DFT results

Task: estimate the rev-vdW-DF2 result for solid Cr(C6H6FN)(CO)3 (C6H6FN has SMILES Nc1ccc(F)cc1) (crystal of discrete molecules packed in Pnma, primitive cell of 4 f.u.).
Answer: mean Cr-C bond length 2.110 Å, shortest intermolecular O-H contact 2.15 Å, shortest intermolecular F-H contact 2.49 Å, shortest intermolecular O-C contact 3.10 Å and shortest intermolecular Cr-F contact 3.96 Å

Task: estimate the rev-vdW-DF2 result for HCOO adsorbed on a (10$\bar{1}$5) ruthenium surface already carrying 1.8 ethylcyclopentadienyl ligands per square nanometer (in-plane cell area 1.69 nm²) (remark: this method missed its lab check on clean surfaces; the clean surface's cell may differ in width).
Answer: change in adsorption energy from the clean surface (positive if weaker) -0.12 eV